When a Cu5ScY4(110) slab (space group P4/mmm) (9.6 Å slab) is calculated with DFT-LDA, the mean density of states in a window of roughly ±0.2 eV centred on EF is 0.917 states/eV per atom. We ran r²SCAN on an AuCu5(010) slab (space group Cmmm) (11.0 Å slab) (remark: doubtful) and found that its mean density of states in a window of roughly ±0.2 eV centred on EF is 0.274 states/eV per atom. When a PtSbSe(11-20) slab (space group P3m1) (3.9 Å slab) is calculated with GGA-PBEsol (remark: doubtful), the mean density of states in a window of roughly ±0.2 eV centred on EF is 0.623 states/eV per atom. We ran DFT-LDA on a CNbTa(11-20) slab (space group P3m1) (4.7 Å slab) and found that its mean density of states in a window of roughly ±0.2 eV centred on EF is 0.877 states/eV per atom. We ran rev-vdW-DF2 on the (110) surface of Ag8Ga (space group I4/mmm) (12.1 Å film) and found that its mean density of states in a window of roughly ±0.2 eV centred on EF is 0.314 states/eV per atom. When a Ca2Si2SrZn2(11-20) slab (space group R-3m) (6.3 Å slab) is calculated with r²SCAN, the mean density of states in a window of roughly ±0.2 eV centred on EF is 0.506 states/eV per atom. We ran GGA-PBEsol on the (0001) surface of Rh7Pt2 (space group P-31m) (6.6 Å film) and found that its mean density of states in a window of roughly ±0.2 eV centred on EF is 1.839 states/eV per atom. When a MoPdV2(110) slab (space group P4/mmm) (4.3 Å slab) is calculated with HSE, the mean density of states in a window of roughly ±0.2 eV centred on EF is 0.553 states/eV per atom. We ran GGA-PBEsol on LiTl2TiCl6 (space group P-3m1) and found that its mean density of states in a window of roughly ±0.2 eV centred on EF is 0.603 states/eV per atom, its spin polarisation of the electronic states near the Fermi level is 100 %, its isotropic shear modulus μ (Hill approximation) is 4.53 GPa, its Young's modulus (Voigt–Reuss–Hill average) is 12.18 GPa, its c11 is 32.55 GPa and its c12 is 10.72 GPa. When the (10-10) surface of MgY3N (space group R-3c) (5.9 Å film) is calculated with BEEF-vdW, the mean density of states in a window of roughly ±0.2 eV centred on EF is 1.012 states/eV per atom. When a 2D form of ScTe3 (space group Cmcm) (2 monolayers) is calculated with r²SCAN, the mean density of states in a window of roughly ±0.2 eV centred on EF is 0.218 states/eV per atom. We ran r²SCAN on a La4Sn3Y(101) slab (space group I4/mcm) (13.9 Å slab) and found that its mean density of states in a window of roughly ±0.2 eV centred on EF is 1.062 states/eV per atom. When a slab model of the (101) surface of Ir2PtTi3 (~11 Å slab cut parallel to {301} of the tetragonal parent structure, with Co occupying the outermost Ir sites) is calculated with r²SCAN (remark: doubtful), the mean density of states in a window of roughly ±0.2 eV centred on EF is 0.569 states/eV per atom, the spin polarisation of the electronic states near the Fermi level is 9.45 % and the largest local spin magnetic moment μ_spin is 1.473 μB. We ran GGA-PBEsol on a slab model of the (100) surface of InMgPt2 (~8 Å slab cut parallel to {110} of the tetragonal parent structure, with Sn occupying the outermost In sites) (remark: doubtful) and found that its mean density of states in a window of roughly ±0.2 eV centred on EF is 0.348 states/eV per atom. We ran r²SCAN on the (010) surface of Ti4Ni2P3 (space group Amm2) (21.4 Å film) and found that its mean density of states in a window of roughly ±0.2 eV centred on EF is 0.560 states/eV per atom. When a GdTe2(100) slab (space group P4/nmm) (4.4 Å slab) is calculated with GGA-PBEsol (remark: doubtful), the mean density of states in a window of roughly ±0.2 eV centred on EF is 0.481 states/eV per atom and the spin polarisation of the electronic states near the Fermi level is -12.91 %. When an AuBiIn(11-20) slab (space group P3m1) (9.4 Å slab) is calculated with WC (remark: doubtful), the mean density of states in a window of roughly ±0.2 eV centred on EF is 0.407 states/eV per atom. When Ta4Rh (space group I4/m) is calculated with DFT-LDA, the mean density of states in a window of roughly ±0.2 eV centred on EF is 0.692 states/eV per atom. When Ge3Si2C (space group I-4m2) is calculated with OFR2, the mean density of states in a window of roughly ±0.2 eV centred on EF is 0.038 states/eV per atom. We ran N12 on the (100) surface of Ti6CoCu (space group I4/mmm) (6.3 Å film) and found that its mean density of states in a window of roughly ±0.2 eV centred on EF is 1.506 states/eV per atom. We ran HSEsol on Ag4AuIn (space group P3m1) and found that its mean density of states in a window of roughly ±0.2 eV centred on EF is 0.253 states/eV per atom. When LaMg2Zn2 (space group I4/mmm) is calculated with DFT-LDA, the mean density of states in a window of roughly ±0.2 eV centred on EF is 0.891 states/eV per atom. When an AgFO(010) slab (space group C2/m) (7.2 Å slab) is calculated with r²SCAN (remark: doubtful: the cell's symmetry or starting geometry may have kept it from a lower structure), the mean density of states in a window of roughly ±0.2 eV centred on EF is 0.706 states/eV per atom. We ran OFR2 on a slab model of the (110) surface of MnTaTi (≈11-Å-thick layer) and found that its mean density of states in a window of roughly ±0.2 eV centred on EF is 0.804 states/eV per atom.